First-principles data

Crystal  System  Theory  Remark  Lower limit of log10 of the uptake-rate ratio Mo(110)/SiO$_{2}$ at 150 °C  Lower limit of log10 of the uptake-rate ratio Mo(110)/SiO$_{2}$ at 250 °C  Lower limit of log10 of the uptake-rate ratio Mo(110)/SiO$_{2}$ at 350 °C  Upper limit of log10(R_Mo(110)/R_SiO$_{2}$) for uptake at 150 °C  Upper limit of log10(R_Mo(110)/R_SiO$_{2}$) for uptake at 250 °C  Upper limit of log10(R_Mo(110)/R_SiO$_{2}$) for uptake at 350 °C
pair of bare Mo(110) and, as its reference, amorphous SiO$_{2}$ with 4.1 OH/nm²  initial uptake of bis(ethylbenzene)molybdenum after the inhibitor ethanol (100 Pa; a full layer wherever it stays), precursor partial pressure 10 Pa  transition-state theory on optB88-vdW//r2SCAN+rVV10 (no better than guessing on published processes)  r2SCAN+rVV10 missed its lab check on sticking probabilities; first steps on ideal surfaces, not a film's selectivity; one patch of a glass that a learned potential made; the limits are for a further step that takes 1 s or no time; the slab has a lower form; this approach missed its lab check on selectivity; uptake on Mo(110) is rough; uptake on SiO2 is rough  -11.7  -8.6  -7.3  -8.5  -4.3  -1.4